compound, space group, functional, result
tetragonal BaZrN2, P4/nmm, "the study of doping limits (r2SCAN, against HSE06's band edges)", n-type doping limit (E_CBM − E_F) -0.97 eV; E_pin(p-type) − E_VBM 0.44 eV
monoclinic Ga2Te3 (digallium tritelluride), Cc, "the study of doping limits (r2SCAN, against HSE06's band edges)", "n-type doping limit (E_CBM − E_F) 0.17 eV; E_pin(p-type) − E_VBM -0.19 eV; higher of the two doping limits, each measured into the gap from its band edge 0.17 eV"
monoclinic ZnSnAsP, Cc, "the study of doping limits (r2SCAN+rVV10, against HSE06's band edges)", n-type doping limit (E_CBM − E_F) 0.07 eV; E_pin(p-type) − E_VBM -0.13 eV; minimum of the electron and hole doping limits -0.13 eV
MgTiN2, R-3m, "the study of doping limits (r2SCAN+rVV10, against HSE06's band edges)", n-type doping limit (E_CBM − E_F) -0.269 eV; E_pin(p-type) − E_VBM 0.74 eV
Pr2Ti2O5S2, I4/mmm, "the study of doping limits (r2SCAN, against HSE06's band edges)", n-type doping limit (E_CBM − E_F) -0.83 eV
Al4SnC4, P63mc, "the study of doping limits (r2SCAN, against HSE06's band edges)", "n-type doping limit (E_CBM − E_F) 1.92 eV; E_pin(p-type) − E_VBM 0.41 eV; higher of the two doping limits, each measured into the gap from its band edge 1.92 eV"
monoclinic Ag2CdSiSeS3, Cm, "the study of doping limits (r2SCAN, against HSE06's band edges)", n-type doping limit (E_CBM − E_F) 0.77 eV; E_pin(p-type) − E_VBM 0.26 eV
trigonal HfSeS, P3m1, "the study of doping limits (r2SCAN+rVV10, against HSE06's band edges)", n-type doping limit (E_CBM − E_F) -0.92 eV